DFT results

We ran HSE06 hybrid DFT on O_i in amorphous In2O3 (at a site where it sits at charge 0 as a peroxide ion, one O bonded to In at 2.17, 2.46 and 2.46 Å, the other O to In at 2.12 and 2.22 Å, EF at the CBM, referenced to ½O2) (remark: a learned potential made the glass; not checked against measurements, and a related check on crystals missed; a single hole may be bound too weakly; one site in one model; may include the glass's own relaxation) and found that its E_f (q = -1) is 0.46 eV.